Simulation summary

When CaAu₂O₄ (space group I4₁/a) is calculated with PBEsol, the formation energy from the elements is -1.1 eV atom⁻¹. We ran PBEsol on Tl₃Cu₅O₄ (space group Cm) and found that its volume per atom is 17 A^3/atom. We ran GFN1-xTB (tight binding) on In3PAs2 (space group Imm2) and found that its volume per atom is 28 A^3/atom. When K₂MgHfO₄ (space group C2/m) is calculated with GLLB-SC, the electron band mass is 0.98 m₀. When FeTe (space group Cmme) (+2.4% biaxial strain in the (001) plane) is calculated with rev-vdW-DF2, the net magnetization is 0.0 μB/atom. We ran revPBE on TaTiN₂ (space group P4/mmm) (+2.4% biaxial strain in the (001) plane) (remark: without LO-TO splitting) and found that its ω_max(Γ) is 527 1/cm. We ran PET-OMat-S (machine-learned potential) on CoAgAl₂ (space group P4/mmm) and found that its formation energy from the elements is -0.3 eV atom⁻¹. When GaAlN₂ (space group P3m1) (-0.75% uniaxial strain along [0001]) is calculated with PBE (remark: without LO-TO splitting), the ω_max(Γ) is 695 1/cm. When MgZnSeTe (space group Pmm2) is calculated with GW (G0W0 from PBEsol), the calculated Eg^dir is 2.252 eV. We ran r²SCAN on CsLuC₂O₆ (space group C2/c) (+1% uniaxial strain along [100]) and found that its electron band mass is 1.06 m₀. When GeSnO₄ (space group P2₁) is calculated with PBE, the ⟨d⟩ from the Sn site to its 4 NNs is 1.964 Å. We ran PBEsol on HfWSi₄ (space group C2/m) and found that its density of states within about 0.2 eV of the Fermi energy is 0.289 states/eV per atom. We ran MACE-MPA-0 (machine-learned potential) on MnPtNi₆ (space group P4/mmm) (+2% uniaxial strain along [110], other dimensions held) and found that its total energy per atom referenced to zero strain is 4.781 meV per atom and its uniaxial tensile stress (negative in compression) is 6.255 GPa. Experiment gives Mo2C (Pbcn) a formation enthalpy of -52.3 kJ/mol (orthorhombic, 298 K). We ran r²SCAN on orthorhombic Mo₂C (remark: doubtful: it includes the strain energy of another functional's geometry) and found that its formation energy from the elements is -0.2 eV atom⁻¹. We ran HSE06@PBE on WMoS3Se (space group P3m1) and found that its calculated electronic band gap is 1.2 eV. When AlAgO₃ (space group Pm-3m) is calculated with PW91, the density of states within about 0.2 eV of the Fermi energy is 0.240 states/eV per atom.